Calculated properties

Task: estimate the r²SCAN result for RbZnCoH6 (P312).
Answer: bulk modulus K 41 GPa

Task: estimate the rVV10 result for PtTeSe4 (C2/m).
Answer: bulk modulus K 37 GPa

Task: estimate the r²SCAN result for PtRh3Al (Imm2).
Answer: bulk modulus K 245 GPa

Q: What does PET-OMAD-S (machine-learned potential) give for LuInSe2 (R3m)?
A: The bulk modulus K is 40 GPa.

Task: estimate the SevenNet-l3i5 (machine-learned potential) result for SbRhF6 (R-3).
Answer: bulk modulus K 21 GPa

Task: estimate the SevenNet-0 (machine-learned potential) result for SbIr7 (Fm-3m).
Answer: bulk modulus K 314 GPa

Task: estimate the SevenNet-l3i5 (machine-learned potential) result for CuAu-ordered InGaSb2.
Answer: bulk modulus K 32 GPa

Q: What does SevenNet-l3i5 (machine-learned potential) give for Ru3Ge (Pm-3m)?
A: The bulk modulus K is 289 GPa.